Calculated properties

With PBEsol ΔSCF on r2SCAN+rVV10 geometries, we obtain for a surface Ru atom (bonded to 6 Al and 4 Ru, and to N of the adsorbate; level with the adsorbate-free surface's top heavy atom; one of 2 alike) beside intact adsorbed NH on bare RuAl(110) surface (1.00 nm⁻² coverage) (remark: its lab check passed, but had no case like this) a Ru 3d5/2 chemical shift referenced to the substrate's own Ru 3d5/2 line of 0.34 eV.